With r2SCAN+rVV10, we obtain for BCl3 adsorbed on hydroxylated tetragonal SrTiO3(001), SrO-terminated, with 3.3 OH bridging two Sr and 3.3 lattice OH per nm² (undissociated, 0.83 molecules/nm²) (remark: the real surface's reconstruction is left out; the surface is metastable, as it has a lower form; at best metastable, as a reacted form is lower in r2SCAN+rVV10; a bond of the surface opens) a shortest Cl-Sr bond length between adsorbate and surface of 2.94 Å, a shortest B-O bond length between adsorbate and surface of 1.36 Å and a maximum change in B–Cl bond length upon adsorption of 0.215 Å.